We ran r²SCAN on the Au_Sn defect in CaSnO3 (calcium metastannate) (space group R-3) (Au doping level: 12.5%) and found that its net spin magnetic moment per cell is 1 μ_B and its largest single-site spin moment (m_max) is 0.356 μ_B.
We ran r²SCAN+D3(BJ) on the neutral H_i defect in HfI4 (hafnium iodide) (space group P-1) (supercell of 30 atoms) and found that its net spin magnetic moment per cell is 1 μ_B and its largest single-site spin moment (m_max) is 0.256 μ_B.